DFT results

## ScSbSe3 (P21/m, No. 11), 2D form, 1 layer
BEEF-vdW results
calculated band gap: 0.93 eV

## Pd8SbSe2 (C2/m)
PBEsol results
calculated band gap: 0.00 eV

## MgYRh4Sb2 (R-3m, No. 166), (11-20) face, 11.1 Å film
SOGGA results
calculated band gap: 0.00 eV

## HfZrTiN2 (Cm, No. 8)
LDA results
calculated band gap: 0.00 eV